Within r²SCAN, orthorhombic CaAl₂ThO₆ (space group Pmma) is found to have a magnetic moment per atom of 0.00 μB/atom.

rhombohedral K₂Ti(OH)₆ (space group R3̄) was studied in r2SCAN+rVV10, where its magnetic moment per atom equals 0.00 μB/atom.

Within r²SCAN, Sr3MoO6 (space group P1) is found to have a magnetic moment per atom of 0.00 μB/atom.

Within r²SCAN, HfPt3 (space group R-3m) is found to have a magnetic moment per atom of 0.00 μB/atom.

Within r2SCAN+rVV10, Sr4SiTeSe (space group Pnma) is found to have a magnetic moment per atom of 0.00 μB/atom.

Within HSE06, orthorhombic cesium metatitanate (Cs₂TiO₃) (space group Cmcm) is found to have a magnetic moment per atom of 0.00 μB/atom.

Within r²SCAN, Zr4BN (space group Imma) is found to have a magnetic moment per atom of 0.00 μB/atom.

tetragonal tantalum tetratelluride (TaTe₄) (space group P4/ncc) was studied in r²SCAN, where its magnetic moment per atom equals 0.00 μB/atom.

KSr7Bi3Te3 (space group R3) was studied in r2SCAN+rVV10, where its magnetic moment per atom equals 0.00 μB/atom.

Within r²SCAN, Mg2Nb5Ir5Zn3Sb2 (space group Imm2) is found to have a magnetic moment per atom of 0.00 μB/atom.

Within HSE06+D3, tetragonal Cd₃ZnTe₄ (space group I4̄2m) is found to have a magnetic moment per atom of 0.00 μB/atom.

triclinic Ag₈CdIn₇Te₈S₇I (space group P1) was studied in HSEsol, where its magnetic moment per atom equals 0.00 μB/atom.

tetragonal Zn₄Se₃Br₂ (space group I4̄m2) was studied in r2SCAN+rVV10, where its magnetic moment per atom equals 0.00 μB/atom.

wurtzite silicon carbide was studied in r²SCAN, where its magnetic moment per atom equals 0.00 μB/atom.

monoclinic Sr₂Bi₂O₅ (space group P2₁/m) was studied in HSE06, where its magnetic moment per atom equals 0.00 μB/atom.

Within r²SCAN, tetragonal PbVO₃ (space group P4mm) is found to have a magnetic moment per atom of 0.00 μB/atom.

Within r²SCAN, hexagonal Hf₆Tl₃C₄ (space group P6̄m2) is found to have a magnetic moment per atom of 0.00 μB/atom.

Within r²SCAN, CaMgGeO₄ olivine is found to have a magnetic moment per atom of 0.00 μB/atom.

Within r2SCAN+rVV10, monoclinic Tl₃NdSe₃ (space group P2₁/m) (remark: 4f moments left out) is found to have a magnetic moment per atom of 0.00 μB/atom.

Within r2SCAN+rVV10, BeAl2SiO6 (space group P21/c) is found to have a magnetic moment per atom of 0.00 μB/atom.

orthorhombic Pt₄CuAl (space group Cmmm) was studied in PBEsol, where its magnetic moment per atom equals 0.00 μB/atom.

orthorhombic Ti₃Al₂Si₄ (space group Imm2) was studied in r²SCAN, where its magnetic moment per atom equals 0.00 μB/atom.

orthorhombic potassium metatitanate (K₂TiO₃) (space group Cmcm) was studied in r2SCAN+rVV10, where its magnetic moment per atom equals 0.00 μB/atom.

CaP2O6N2H6 (space group P21/c) was studied in r2SCAN+rVV10, where its magnetic moment per atom equals 0.00 μB/atom.

Within r²SCAN, orthorhombic Na₂Pd₃Pt₃GeSi₃ (space group Cmmm) is found to have a magnetic moment per atom of 0.00 μB/atom.

Na2Mn2Si2O7 (space group P21/c) was studied in r2SCAN+U, where its magnetic moment per atom equals 0.00 μB/atom.

tetragonal TiNi₂Pt (space group P4/mmm) was studied in r²SCAN, where its magnetic moment per atom equals 0.00 μB/atom.

monoclinic Tl₃InTiGeO₁₀ (space group P2₁/m) was studied in HSEsol, where its magnetic moment per atom equals 0.00 μB/atom.

Within r²SCAN, tetragonal Ti₈Mn₂Fe₃Ir₃Pb₂ (space group I4/mmm) is found to have a magnetic moment per atom of 0.42 μB/atom.

rhombohedral Cs₂Cu₄Te₃S₁₂ (space group R3) was studied in r2SCAN+rVV10, where its magnetic moment per atom equals 0.00 μB/atom.

Within r²SCAN, CaPm31N31S (space group I4mm) (remark: 4f moments left out) is found to have a magnetic moment per atom of 0.00 μB/atom.

Within r²SCAN, FeB3 (space group Pmm2) is found to have a magnetic moment per atom of 0.03 μB/atom.